Calculated properties

When an O atom (neighbours Zn at 1.86 Å (which has 4 O), In at 2.04 Å (6 O), In at 2.17 Å (5 O); 2.55 Å from the defect) at interstitial H (charge -1; as H on metal; nearest metals In at 1.9 Å, In at 2.0 Å, Zn at 2.8 Å, In at 2.9 Å and Zn at 3.1 Å) in amorphous In-Zn mixed oxide with a molar In-to-Zn ratio of 1:2 is calculated with LAK ΔSCF on r2SCAN geometries (remark: not checked against measurements; a learned potential made the glass; usually not the lowest form at this charge; without the cell's charged background, about 0.2 eV higher per unit of positive charge), the O 1s XPS binding energy shift vs. the mean over O atoms in the defect-free film is -0.56 eV.
We ran r2SCAN + one-dimensional multiphonon theory with HSE06 coupling on a vacancy on the silicon sublattice in ZrSiO$_4$ (#141) (spin state with total moment 0 μB for defect charge -2 and 1 μB for defect charge -3, metastable form of the defect at charge -3) (remark: one charge is never the lowest (negative U); the repulsion is overstated; such values missed their lab check badly, and real capture can be far faster) and found that its direct non-radiative multiphonon capture cross-section for electrons at room temperature, defect initially in charge state -2 is 4.4e-23 cm².
When the complex formed by magnesium substituting for silicon and vanadium substituting for silicon in 4H-SiC (#186) (4H polytype, charge 0, Cs symmetry, local vibrational mode: the 2nd highest of 3, mostly of atoms other than the defect's Mg, in a phonon gap) is calculated with HSE06 at r2SCAN's lattice (remark: its lab check passed, but had no case like this), the harmonic mode frequency ω (96-site supercell, Brillouin zone sampled at one point) is 709 cm⁻¹.
We ran DFT (PBEsol) on a single Ni adatom on monolayer h-BN under 1.5% of biaxial tension (remark: the same calculation in r2SCAN+rVV10 missed its lab check on barriers) and found that its lowest-barrier direction's hop activation energy is 0.317 eV.
We ran DFT (r2SCAN) on the complex formed by silicon substituting for hafnium and tungsten substituting for hafnium in monoclinic HfO$_2$ (spin state with total moment 1 μB for defect charge +1 and 2 μB for defect charge 0, metastable form of the defect at charge +1) (remark: the carrier changes its orbital on the way; the host also self-traps holes; such barriers missed their lab check, and real ones can be far lower) and found that its Marcus hole-capture barrier, q = 0 is 1.00 eV.
When a Zn atom (bonded to 4 O; 3.31 Å from the defect) at interstitial H (charge -1; as H on metal; nearest metals Zn at 1.6 Å, Zn at 1.8 Å, Ga at 2.5 Å, Zn at 3.1 Å and Zn at 3.3 Å) in amorphous In-Ga-Zn-O (In:Ga:Zn = 1:3:6) is calculated with HSE06 on r2SCAN geometries (remark: such values missed their lab check; a learned potential made the glass; usually not the lowest form at this charge), the C_Q(⁶⁷Zn) is 18.8 MHz.
When a Ga atom (bonded to 4 O; 2.34 Å from the defect) at interstitial H (charge +1; as a hydroxyl; nearest metals Ga at 2.3 Å, Ga at 2.5 Å, Ga at 2.6 Å, In at 2.8 Å and In at 2.9 Å) in amorphous In-Ga mixed oxide with a molar In-to-Ga ratio of 1:2 is calculated with DFT (r2SCAN) (remark: such values missed their lab check; a learned potential made the glass), the ⁷¹Ga quadrupolar coupling constant C_Q is 26.5 MHz and the quadrupole asymmetry parameter η is 0.83.
We ran optB88-vdW//rev-vdW-DF2 on the reaction CHCHCCHC* → CHCCHC* + CH* on Ir(100) (remark: not checked against measurements) and found that its ΔE$_r$ (each adsorbed species calculated separately) is -0.26 eV.
We ran PBEsol on r2SCAN geometries on Ir impurity in Ta$_2$C (#164) (chemical-potential range limited by precipitation of the pure elements or by vacancies forming spontaneously, without other compounds as competing phases) (remark: not checked against measurements) and found that its equilibrium activation energy for diffusion by the interstitial mechanism, relative to its most stable site (Ta-rich limit) is 6.97 eV and its equilibrium activation energy for diffusion by the interstitial mechanism, relative to its most stable site (C-rich limit) is 7.97 eV.
When an In atom (bonded to 5 O; 2.73 Å from the defect) at interstitial H (charge -1; as a hydroxyl; nearest metals In at 2.5 Å, In at 2.6 Å, In at 2.6 Å, In at 2.7 Å and In at 3.0 Å) in amorphous In2O3 is calculated with HSE06 on r2SCAN geometries (remark: such values missed their lab check, which had only other elements; a learned potential made the glass; it may ionize in a larger cell; metals trap two of the electrons, and in HSE06 such forms are almost never as stable as charge +1; includes a lasting rearrangement of the glass), the ¹¹⁵In NMR quadrupolar coupling parameter C_Q is -221 MHz.
We ran DFT (PBEsol) on the band of the antisymmetric Ge-H stretch of GeH2 bonded to two Ge (one mode per cell) at the reacting site after the step Ge2H6(g) → Ge2H5* + H* (at neighbouring atoms of two dimers in one row (bare Si and bare Ge)) on bare Si(001) slab with the (2×1) reconstruction (in-plane cell area of 2.4 nm²) (remark: the product may have lower forms) and found that its harmonic normal-mode frequency is 2087 cm⁻¹.
When perovskite SrHfO$_3$ doped with Bi and K on the Sr site (1 and 1 per 8 formula units, respectively) (lowest-energy configuration found, zero stress, space group Pm, pseudocubic axes with a ≤ b ≤ c) is calculated with DFT (PBEsol) (remark: the same calculation in r2SCAN+rVV10 missed its lab check; the cell is polar, so this may be a frozen ferroelectric's response), the soft-mode frequency ω$_s$ in the a direction is 38 cm⁻¹, the b-axis soft-mode frequency is 44 cm⁻¹, the frequency of the soft mode polarized along c is 59 cm⁻¹, the proportion of the ionic dielectric response along a arising from the soft phonon is 0.37, the Δε$_{soft}$/ε$_{ion}$ along b is 0.35 and the c-axis soft-mode contribution normalized to the c-axis ionic dielectric constant is 0.15.